formula; system; functional; VBM depth below vacuum [eV]
H4NiRb2; (100) surface slab, thickness t ≈ 9 Å (ordered-cell indices), Cl substitution at the outermost H sites; GGA-PBEsol; 5.33